Within GGA-PBE, a sheet of Mo4Se4Te3S is found to have a mean nearest-neighbour (NN) spacing of 2.586 Å, an out-of-plane distance between the outermost atoms of 3.760 Å, a lattice constant a of 6.638 Å, a cell length b of 12.31 Å, an average bond length from Te to its 3 closest atoms of 2.822 Å and an average bond length from S to its 3 closest atoms of 2.544 Å.